Calculated properties

At the r2SCAN+rVV10 level, N/Ag(111) with 13.9 N atoms nm⁻² adsorbed on the originally clean surface (lateral cell area of 0.86 nm²) (remark: a rebuilt layer, which a real surface needn't reach; from a provisional projection; the slab may be too thin) shows a ⟨ICOHP⟩ of N–Ag bonds for an added N atom bound to 6 Ag with at least one of them over 0.6 Å higher than itself of -2.05 eV and a bond order (ICOBI) averaged over the bonds from added N to its Ag neighbours (6 bonded, one or more over 0.6 Å higher than the N) of 0.29.